DFT results

| compound | case | theory | remark | log10 of the uptake rate ratio of W(110) to Si3N4 at 150 °C | log10 of the uptake rate ratio of W(110) to Si3N4 at 250 °C | log10 of the uptake rate ratio of W(110) to Si3N4 at 350 °C |
|---|---|---|---|---|---|---|
| bare W(110) versus amorphous Si3N4 with 4.3 NH2 and 4.3 NH per nm² | initial uptake of tetrakis(dimethylamido)hafnium after the inhibitor 3-hexyne (100 Pa; a full layer wherever it stays), precursor at 10 Pa | transition-state theory on rev-vdW-DF2//r²SCAN+rVV10 (no better than guessing on published processes) | this method missed its lab check on sticking probabilities; first steps on ideal surfaces, not a film's selectivity; one patch of a glass that a learned potential made; the slab has a lower form; this approach missed its lab check on selectivity; uptake on W(110) is rough | -20.2 | -16.3 | -13.7 |